Computed values

| Crystal | Space group | Case | Method | Remark | Result |
|---|---|---|---|---|---|
| gallium mononitride (GaN) | - | Al-for-Ga substitution complexed with the N self-interstitial (Al$_{\mathrm{Ga}}$–N$_{\mathrm{i}}$), charge +2, spin 1/2, about C1 symmetry, nucleus: N with 1 N at 1.18 Å and 2 Ga at 2.06 to 2.12 Å, 1.18 Å from the atom with the most spin | r2SCAN on HSE06 geometries | in a test radical the isotropic part was over 25% off the all-electron value | isotropic part of the nitrogen-14 hyperfine tensor 9.56 MHz; axial part b of the ¹⁴N hyperfine interaction (A∥ = a$_{iso}$ + 2b) 16.4 MHz |
| beta-trisilicon tetranitride | P6$_{3}$/m | Si on the N site complexed with an O interstitial (Si$_{\mathrm{N}}$–O$_{\mathrm{i}}$), charge 0, spin 1/2, on the N site with 3 Si at a mean 1.74 Å, about C1 symmetry, nucleus: N with 3 Si at 1.69 to 1.75 Å, 2.9 Å from the atom with the most spin | r2SCAN on HSE06 geometries | this charge is never the stable one; in a test radical the isotropic part was over 25% off the all-electron value | isotropic part of the nitrogen-14 hyperfine tensor 11.3 MHz; axial part b of the ¹⁴N hyperfine interaction (A∥ = a$_{iso}$ + 2b) 2.32 MHz |
| zinc-blende boron nitride | - | H interstitial (H$_{\mathrm{i}}$), charge 0, spin 1/2, about C3v symmetry, nucleus: N with 4 B at 1.51 to 1.57 Å, 1.51 Å from the atom with the most spin, mean of 3 alike | DD-PBE0 on HSE06 geometries | - | isotropic part of the nitrogen-14 hyperfine tensor -4.78 MHz; axial part b of the ¹⁴N hyperfine interaction (A∥ = a$_{iso}$ + 2b) 1.46 MHz; C$_{Q}$(¹⁴N) 0.77 MHz; Voronoi atomic spin population ρ 0.013 electrons |
| wurtzite AlN | P63mc | O on N's site next to a vacancy of N, charge +1, spin 1/2, about Cs symmetry, nucleus: N with 4 Al at 1.88 to 1.90 Å, 3.56 Å from the atom with the most spin, mean of 2 alike | r2SCAN on HSE06 geometries | in a test radical the isotropic part was over 25% off the all-electron value | isotropic part of the nitrogen-14 hyperfine tensor 12.4 MHz; axial part b of the ¹⁴N hyperfine interaction (A∥ = a$_{iso}$ + 2b) 1.40 MHz |
| disilicon dinitride oxide (Si$_{2}$N$_{2}$O) | Cmc2$_{1}$ | N on the O site (N$_{\mathrm{O}}$), charge +1, spin 1, about Cs symmetry, nucleus: N with 3 Si at 1.70 to 1.74 Å, 2.71 Å from the atom with the most spin, mean of 2 alike | HSE06 | HSE06, which gave the structure, may spread the hole too far | isotropic part of the nitrogen-14 hyperfine tensor 3.42 MHz; axial part b of the ¹⁴N hyperfine interaction (A∥ = a$_{iso}$ + 2b) 2.15 MHz; C$_{Q}$(¹⁴N) -1.81 MHz; asymmetry parameter η 0.07; Voronoi atomic spin population ρ 0.075 electrons; PAW-sphere s spin population of the atom 0.003 electrons |